Computed values

Crystal, Case, Functional, Remark, Result
"low-density a-InGaZnO4 containing one V_O, ρ = 5.24 g cm⁻³", independent structural model 1 with 168 atoms, HISS + transition-state theory with r2SCAN prefactors, a learned potential made the glass; not checked against measurements; corrected for the glass's own relaxation, "Ea(D) of the defect (q = +2, 100–400 °C) 1.55 eV; log₁₀(D₀ / cm² s⁻¹) for charge state +2, 100–400 °C -1.8"
a-In-Ga-Zn-O (In:Ga:Zn = 2:1:2) containing an H_i defect, independent structural model 1 with 161 atoms, DD-PBE0 + transition-state theory with r2SCAN prefactors, "a learned potential made the glass; the activation energy is too high, to judge by measurements", "Ea(D) of the defect (q = +1, 100–400 °C) 1.14 eV; log₁₀(D₀ / cm² s⁻¹) for charge state +1, 100–400 °C -0.8"
a-In-Ga-Zn-O (In:Ga:Zn = 3:1:2) containing an H_i defect, independent structural model 1 with 168 atoms, DD-PBE0 + transition-state theory with r2SCAN prefactors, "a learned potential made the glass; the activation energy is too high, to judge by measurements", "Ea(D) of the defect (q = +1, 100–400 °C) 0.91 eV; log₁₀(D₀ / cm² s⁻¹) for charge state +1, 100–400 °C -2.7"
an O vacancy in amorphous In-Ga-Zn oxide (In:Ga:Zn = 1:3:2), 168-atom sample no. 2, DD-PBE0 + transition-state theory with r2SCAN prefactors, a learned potential made the glass; not checked against measurements, "Ea(D) of the defect (q = +2, 100–400 °C) 2.06 eV; log₁₀(D₀ / cm² s⁻¹) for charge state +2, 100–400 °C -0.6"
a-In-Ga-Zn-O (In:Ga:Zn = 4:2:3) containing an H_i defect, sample mean, HSE06 + transition-state theory with r2SCAN prefactors, "a learned potential made the glass; the activation energy is too high, to judge by measurements", "Ea(D) of the defect (q = +1, 100–400 °C) 1.45 eV"
interstitial H in non-crystalline In-Zn oxide of metal ratio In:Zn = 1:2, independent structural model 7 with 156 atoms, HSE06 + transition-state theory with r2SCAN prefactors, "a learned potential made the glass; the activation energy is too high, to judge by measurements; a lower path may be missing", "Ea(D) of the defect (q = +1, 100–400 °C) 1.23 eV; log₁₀(D₀ / cm² s⁻¹) for charge state +1, 100–400 °C -0.8"
V_O in a-In-Zn-O (In:Zn = 1:5), independent structural model 3 with 150 atoms, DD-PBE0 + transition-state theory with r2SCAN prefactors, a learned potential made the glass; not checked against measurements; corrected for the glass's own relaxation; a lower path may be missing, "Ea(D) of the defect (q = +2, 100–400 °C) 1.17 eV; log₁₀(D₀ / cm² s⁻¹) for charge state +2, 100–400 °C -1.4"
interstitial H in amorphous In-Zn oxide (In:Zn = 1:1), 162-atom sample no. 4, r2SCAN + transition-state theory, "a learned potential made the glass; the activation energy is too high, to judge by measurements; corrected for the glass's own relaxation", "Ea(D) of the defect (q = +1, 100–400 °C) 1.45 eV; log₁₀(D₀ / cm² s⁻¹) for charge state +1, 100–400 °C -1.8"
a-In-Ga-Zn-O (In:Ga:Zn = 2:2:1) containing an H_i defect, independent structural model 5 with 168 atoms, HSE06 (relaxed in HSE06) + transition-state theory with r2SCAN prefactors, "a learned potential made the glass; the activation energy is too high, to judge by measurements", "Ea(D) of the defect (q = +1, 100–400 °C) 1.26 eV; log₁₀(D₀ / cm² s⁻¹) for charge state +1, 100–400 °C -0.8"
interstitial H in non-crystalline In-Zn oxide of metal ratio In:Zn = 5:1, sample mean, HSE06 + transition-state theory with r2SCAN prefactors, "a learned potential made the glass; the activation energy is too high, to judge by measurements", "Ea(D) of the defect (q = +1, 100–400 °C) 1.17 eV"
V_O in a-Ga-Zn-O (Ga:Zn = 1:1), independent structural model 5 with 162 atoms, DD-PBE0 + transition-state theory with r2SCAN prefactors, a learned potential made the glass; not checked against measurements; the highest saddle's energy is only estimated; a lower path may be missing, "Ea(D) of the defect (q = +2, 100–400 °C) 1.55 eV; log₁₀(D₀ / cm² s⁻¹) for charge state +2, 100–400 °C -1.5"
V_O in a-Ga-Zn-O (Ga:Zn = 5:1), independent structural model 1 with 174 atoms, DD-PBE0 + transition-state theory with r2SCAN prefactors, a learned potential made the glass; not checked against measurements; corrected for the glass's own relaxation; a lower path may be missing, "Ea(D) of the defect (q = +2, 100–400 °C) 1.97 eV; log₁₀(D₀ / cm² s⁻¹) for charge state +2, 100–400 °C -1.9"
a-In-Sn-Zn-O (In:Sn:Zn = 3:1:2) containing an H_i defect, independent structural model 4 with 145 atoms, HSE06 + transition-state theory with r2SCAN prefactors, "a learned potential made the glass; the activation energy is too high, to judge by measurements", "Ea(D) of the defect (q = +1, 100–400 °C) 1.08 eV; log₁₀(D₀ / cm² s⁻¹) for charge state +1, 100–400 °C -2.1"
a-In-Ga-Zn-O (In:Ga:Zn = 1:2:1) containing an H_i defect, independent structural model 2 with 171 atoms, HISS + transition-state theory with r2SCAN prefactors, "a learned potential made the glass; the activation energy is too high, to judge by measurements; the highest saddle's energy is only estimated", "Ea(D) of the defect (q = +1, 100–400 °C) 1.33 eV; log₁₀(D₀ / cm² s⁻¹) for charge state +1, 100–400 °C -1.5"
V_O in a-In-Ga-O (In:Ga = 1:1), independent structural model 2 with 180 atoms, HSE06 + transition-state theory with r2SCAN prefactors, a learned potential made the glass; not checked against measurements; corrected for the glass's own relaxation, "Ea(D) of the defect (q = +2, 100–400 °C) 1.18 eV; log₁₀(D₀ / cm² s⁻¹) for charge state +2, 100–400 °C -1.7"
interstitial H in non-crystalline Ga-Zn oxide of metal ratio Ga:Zn = 2:1, independent structural model 5 with 168 atoms, r2SCAN + transition-state theory, "a learned potential made the glass; the activation energy is too high, to judge by measurements", "Ea(D) of the defect (q = +1, 100–400 °C) 1.14 eV; log₁₀(D₀ / cm² s⁻¹) for charge state +1, 100–400 °C -2.1"
a-In-Ga-Zn-O (In:Ga:Zn = 2:1:1) containing an H_i defect, independent structural model 8 with 171 atoms, HSE06 + transition-state theory with r2SCAN prefactors, "a learned potential made the glass; the activation energy is too high, to judge by measurements", "Ea(D) of the defect (q = +1, 100–400 °C) 1.62 eV; log₁₀(D₀ / cm² s⁻¹) for charge state +1, 100–400 °C -1.2"
a-In2O3 with interstitial H, independent structural model 7 with 180 atoms, DD-PBE0 + transition-state theory with r2SCAN prefactors, "a learned potential made the glass; the activation energy is too high, to judge by measurements", "Ea(D) of the defect (q = +1, 100–400 °C) 1.24 eV; log₁₀(D₀ / cm² s⁻¹) for charge state +1, 100–400 °C -1.5"
an O vacancy in amorphous In-Ga-Zn oxide (In:Ga:Zn = 10:1:1), 177-atom sample no. 2, DD-PBE0 + transition-state theory with r2SCAN prefactors, a learned potential made the glass; not checked against measurements; the highest saddle's energy is only estimated, "Ea(D) of the defect (q = +2, 100–400 °C) 1.34 eV; log₁₀(D₀ / cm² s⁻¹) for charge state +2, 100–400 °C -1.8"
an O vacancy in amorphous In-Ga-Zn oxide (In:Ga:Zn = 2:3:1), 174-atom sample no. 6, HSE06 + transition-state theory with r2SCAN prefactors, a learned potential made the glass; not checked against measurements; a lower path may be missing, "Ea(D) of the defect (q = +2, 100–400 °C) 1.74 eV; log₁₀(D₀ / cm² s⁻¹) for charge state +2, 100–400 °C -1.4"
interstitial H in non-crystalline In-Ga oxide of metal ratio In:Ga = 1:5, independent structural model 4 with 180 atoms, HSE06 + transition-state theory with r2SCAN prefactors, "a learned potential made the glass; the activation energy is too high, to judge by measurements", "Ea(D) of the defect (q = +1, 100–400 °C) 1.35 eV; log₁₀(D₀ / cm² s⁻¹) for charge state +1, 100–400 °C -1.1"
an O vacancy in amorphous Ga2O3, 180-atom sample no. 2, r2SCAN + transition-state theory, a learned potential made the glass; not checked against measurements, "Ea(D) of the defect (q = +2, 100–400 °C) 1.82 eV; log₁₀(D₀ / cm² s⁻¹) for charge state +2, 100–400 °C -1.6"
a-In-Ga-Zn-O (In:Ga:Zn = 4:1:1) containing an H_i defect, sample mean, HSE06 + transition-state theory with r2SCAN prefactors, "a learned potential made the glass; the activation energy is too high, to judge by measurements", "Ea(D) of the defect (q = +1, 100–400 °C) 1.36 eV"
a-In-Ga-Zn-O (In:Ga:Zn = 2:1:3) containing an H_i defect, independent structural model 4 with 162 atoms, HSE06 (relaxed in HSE06) + transition-state theory with r2SCAN prefactors, "a learned potential made the glass; the activation energy is too high, to judge by measurements", "Ea(D) of the defect (q = +1, 100–400 °C) 1.23 eV; log₁₀(D₀ / cm² s⁻¹) for charge state +1, 100–400 °C -1.4"